Computed values

Q: What does r2SCAN+rVV10 give for HfCl2 [P21/m]?
A: The hole eff. mass (b direction) is 0.91 m_0, the mh at 4° to [100] is 0.94 m_0 and the hole effective mass at 4° from the c* axis is 1.7 m_0.

Task: estimate the r²SCAN result for Cd3AgPS6 [Cc].
Answer: hole eff. mass (b direction) 0.93 m_0, mh* along c 2.9 m_0 and mh* (⊥ bc plane) 4.5 m_0

Q: What does r²SCAN give for Tc3GaO12 [R3c]?
A: The m* of holes parallel to the (001) plane is 12 m_0 and the mh* along c is 22 m_0.

Task: estimate the r2SCAN+rVV10 result for Pb2TlKCl8 [P2/m].
Answer: hole effective mass mh* at 13° to the [101] axis 0.56 m_0, hole effective mass mh* at 15° to the [10−1] axis 2.1 m_0 and hole eff. mass (b direction) 2.4 m_0

Q: What does r²SCAN give for CdKAsF6 [P312]?
A: The m* of holes parallel to the (001) plane is 8.2 m_0.

Task: estimate the r2SCAN+rVV10 result for ErBa3Sb3 [C2/c].
Answer: mh at 10° to [100] 0.12 m_0, hole effective mass at 10° from the c* axis 0.35 m_0 and hole eff. mass (b direction) 0.39 m_0

Task: estimate the r²SCAN result for PaLa2NaO6 [R3].
Answer: m* of holes parallel to the (001) plane 6.8 m_0 and mh* along c 9.0 m_0

Q: What does r²SCAN give for Be2Ag2RbF7 [R32]?
A: The m* of holes parallel to the (001) plane is 22 m_0.